DFT results

compound & space group & method & magnetic moment per atom [Bohr magnetons per atom] \\
\hline
Br2H4NiO2 & C2/m & PBEsol+SOC & 0.22 \\